Calculations on CuCrTeSe in P3m1 with r²SCAN+rVV10 yield a net magnetic moment μ of 0.75 μB per atom.

With rev-vdW-DF2, we obtain for rhombohedral GeI6Pd in R-3, No. 148 a V/N of 37.9 Å³/atom.